First-principles data

We ran r2SCAN+D3(BJ) on TlGaPAs in Pmm2, orthorhombic and found that its volume is 24.7 Å³/atom.